According to PET-OMAD-S (machine-learned potential), YScInN3 (No. 156) has a lowest q = 0 optical phonon frequency ν_opt (minus sign if imaginary) of 107.1 cm-1.
At the non-SCC DFTB+LJ (tight binding) level, a 2D form of moly disulfide (in-plane εxx = εyy = -1.2%) shows a lowest q = 0 optical phonon frequency ν_opt (minus sign if imaginary) of 479.5 cm-1.
According to PBE, tausonite (strontium titanium trioxide) (+1.6% biaxial strain parallel to (001)) has a lowest q = 0 optical phonon frequency ν_opt (minus sign if imaginary) of -210.6 cm-1 and a mean high-frequency relative permittivity of 6.405. Experimentally, unstrained SrTiO3 (Pm-3m) has an electronic permittivity of 6.2 (square of refractive index).
At the LAK level, tungstia (No. 221) (uniaxial [001] strain of +1.6%) shows a lowest q = 0 optical phonon frequency ν_opt (minus sign if imaginary) of -363.0 cm-1.
According to PET-OMat-S (machine-learned potential), nickeline (nickel monoarsenide) (No. 194) ((10-10)-plane biaxial strain: +2%, cell clamped out of plane) has a lowest q = 0 optical phonon frequency ν_opt (minus sign if imaginary) of 103.1 cm-1.
At the PET-OMat-S (machine-learned potential) level, Ge5SiN8 (F-43m) shows a lowest q = 0 optical phonon frequency ν_opt (minus sign if imaginary) of 143.5 cm-1.
According to CHGNet 0.3.0 (machine-learned potential), LaAg2 (P6/mmm) has a lowest q = 0 optical phonon frequency ν_opt (minus sign if imaginary) of 37.36 cm-1.
At the PBE level, GaAlBAs3 (No. 156) (-0.8% biaxial strain parallel to (0001)) shows a lowest q = 0 optical phonon frequency ν_opt (minus sign if imaginary) of 59.96 cm-1.
At the Stillinger-Weber (force field) level, Cd4Hg2SeTe5 (No. 156) shows a lowest q = 0 optical phonon frequency ν_opt (minus sign if imaginary) of 22.96 cm-1.
According to SevenNet-l3i5 (machine-learned potential), Zn6SSe5 (R3) has a lowest q = 0 optical phonon frequency ν_opt (minus sign if imaginary) of 54.04 cm-1.
At the PET-OMat-S+D3(BJ) (machine-learned potential) level, 2H-ScCuO2 (P63/mmc) (-2.4% biaxial strain in the (10-10) plane) shows a lowest q = 0 optical phonon frequency ν_opt (minus sign if imaginary) of 30.34 cm-1.
At the PBEsol level, RuIrCo2 (No. 123) shows a lowest q = 0 optical phonon frequency ν_opt (minus sign if imaginary) of 149.6 cm-1.
According to GFN1-xTB (tight binding), 4H-germanium (-1.2% biaxial strain parallel to (0001)) has a lowest q = 0 optical phonon frequency ν_opt (minus sign if imaginary) of 40.48 cm-1.
At the PBEsol level, LuIn2Ge (P4/mmm) shows a lowest q = 0 optical phonon frequency ν_opt (minus sign if imaginary) of 51.41 cm-1.
At the MACE-MPA-0 (machine-learned potential) level, Na3As-type trirubidium antimonide (uniaxial [1-100] strain of -3%) shows a lowest q = 0 optical phonon frequency ν_opt (minus sign if imaginary) of 27.95 cm-1.
According to SevenNet-0 (machine-learned potential), In3Cu5O4 (Cm) has a lowest q = 0 optical phonon frequency ν_opt (minus sign if imaginary) of -26.11 cm-1.
According to PET-OMAD-S+D3(BJ) (machine-learned potential), In4Se3S (No. 156) has a lowest q = 0 optical phonon frequency ν_opt (minus sign if imaginary) of 25.02 cm-1.
According to PBE, C11b TaNi2 (pressurized to 5 GPa) (remark: doubtful: differences from other cells or methods may come from unequal k-meshes, smearings or other settings) has a lowest q = 0 optical phonon frequency ν_opt (minus sign if imaginary) of 176.9 cm-1.
At the PET-OMAD-S (machine-learned potential) level, rhombohedral lithium metaniobate (No. 161) (uniaxial [11-20] strain of -0.5%) shows a lowest q = 0 optical phonon frequency ν_opt (minus sign if imaginary) of 156.9 cm-1.
According to PET-OMat-S (machine-learned potential), D022 tantalum trialuminide has a lowest q = 0 optical phonon frequency ν_opt (minus sign if imaginary) of 165.9 cm-1.
According to PBEsol, B3 aluminum monophosphide ((111)-plane biaxial strain: +3%, cell clamped out of plane) has a lowest q = 0 optical phonon frequency ν_opt (minus sign if imaginary) of 399.4 cm-1, a mean high-frequency relative permittivity of 8.478, a direction-averaged n(0) of 2.912 and a birefringence n∥ − n⊥ relative to the optic axis of -0.038. In experiments on unstrained AlP (zinc-blende, F-43m), the electronic permittivity is 7.5. In experiments on unstrained AlP (zincblende, F-43m), the refractive index is 3 (300 K).
According to PBEsol+D3(BJ), SrSnO2 (No. 99) (remark: doubtful: it relaxed to a cell whose proportions differ from the given one's by over 8%) has a lowest q = 0 optical phonon frequency ν_opt (minus sign if imaginary) of 133.8 cm-1.
According to PBE, SrPbTi2O6 (No. 121) has a lowest q = 0 optical phonon frequency ν_opt (minus sign if imaginary) of -169.9 cm-1.
According to PBE, Na3ClI2 (No. 164) ((0001)-plane biaxial strain: +3%, cell clamped out of plane) has a lowest q = 0 optical phonon frequency ν_opt (minus sign if imaginary) of 38.85 cm-1 and a mean high-frequency relative permittivity of 3.027.
According to PBE, Na3MgYSe4 (No. 215) has a lowest q = 0 optical phonon frequency ν_opt (minus sign if imaginary) of 34.25 cm-1.
At the PBE level, Ta2As3P (No. 8) shows a lowest q = 0 optical phonon frequency ν_opt (minus sign if imaginary) of 123.5 cm-1.
According to rev-vdW-DF2, a 2D form of SnSSe (in-plane εxx = εyy = -1.2%) has a lowest q = 0 optical phonon frequency ν_opt (minus sign if imaginary) of 128.5 cm-1.
At the PBE+D3(BJ) level, TaPtS4 (No. 10) shows a lowest q = 0 optical phonon frequency ν_opt (minus sign if imaginary) of -106.7 cm-1.
According to MACE-MPA-0 (machine-learned potential), PbHgTe2 (No. 115) has a lowest q = 0 optical phonon frequency ν_opt (minus sign if imaginary) of 22.80 cm-1.
At the PET-MAD-S 1.6 (machine-learned potential) level, Zr2MoCN2 (No. 156) shows a lowest q = 0 optical phonon frequency ν_opt (minus sign if imaginary) of 104.5 cm-1.
According to MACE-MPA-0 (machine-learned potential), In2Ga2SbBi3 (No. 6) has a lowest q = 0 optical phonon frequency ν_opt (minus sign if imaginary) of 31.65 cm-1.
At the MACE-MPA-0 (machine-learned potential) level, GeSi3O8 (No. 71) (pressurized to 2 GPa) shows a lowest q = 0 optical phonon frequency ν_opt (minus sign if imaginary) of 212.9 cm-1.